First-principles data

Calculations on Ti2CoAl3 (R-3m) with TPSS (remark: doubtful: it includes the strain energy of another functional's geometry) yield a formation energy of -0.43 eV/atom. Calculations on HfZrCuZn (P4mm) with HSE06 (remark: doubtful: it includes the strain energy of another functional's geometry) yield a formation energy of -0.13 eV/atom. Calculations on Mg2SnGeN4 (Pmn21) with LDA (remark: doubtful: it includes the strain energy of another functional's geometry) yield a formation energy of -0.75 eV/atom. With PET-OMAD-S (machine-learned potential), we obtain for In6GaNAs6 (R3m) a formation energy of -0.02 eV/atom. Calculations on Li4CaSb2 (R-3m) with MS-PBEl yield a formation energy of -0.77 eV/atom. Calculations on CdZn2SSe2 (I-4m2) with r2SCAN yield a formation energy of -0.83 eV/atom. With LAK, we obtain for Mg2SeTe (R3m) a formation energy of -1.16 eV/atom. With HSE06, we obtain for Mg6Ga3Si2Ge (C2) a formation energy of -0.13 eV/atom.